DFT results

Stillinger-Weber (force field) run on CdHg5Te6 [P3m1], +1.6% uniaxial strain along [0001], other dimensions held (remark: without LO-TO splitting) finished: highest phonon wavenumber at q = 0 (without LO–TO splitting) = 195 cm^-1
PBEsol+DMFT run on Hf₃TiBi₂P₂ [P3m1] finished: largest lasting magnetic moment of any d shell in the paramagnetic regime = 0.081 μB, maximum instantaneous local moment of a d shell = 1.645 μB, quasiparticle mass renormalisation = 1.058
PET-OMat-S (machine-learned potential) run on Cd2ScZn [F-43m] (remark: without LO-TO splitting) finished: highest phonon wavenumber at q = 0 (without LO–TO splitting) = 189 cm^-1
HSE06 run on KN3 [R-3m] finished: calculated direct gap Eg,dir = 5.657 eV
HSE06 run on CaO₂ [C2/c], -4.5% biaxial strain parallel to (001) finished: calculated VBM–CBM gap = 5.2 eV
PBEsol run on Na3InI6 [R-3] finished: B0 = 13 GPa
PET-OMat-S (machine-learned potential) run on Mn₂IrB₂ [Cmmm] finished: formation energy = -0.4 eV atom⁻¹
PBEsol run on K₂VBr₃F [Immm] (remark: not the ground state) finished: volume per atom = 26 Å³/atom
PBEsol run on Sc₂MoZn₅ [I4mm] finished: formation energy = -0.1 eV atom⁻¹
HSE12+SOC run on NbW₃Al₄ [Pm], same cell size and shape as Ti₃NbAl₄ finished: calculated VBM–CBM gap = 0.0 eV
PET-MAD-S 1.6 (machine-learned potential) run on Cd₂Si₂PSbAs₂ [C2], +2% uniaxial deformation along [010] finished: frequency of the lowest Γ-point optical mode (negative values denote imaginary frequencies) = 49.46 cm^-1
MACE-MPA-0 (machine-learned potential) run on ScZrZn₆ [P6̄m2] finished: volume per atom = 17 Å³/atom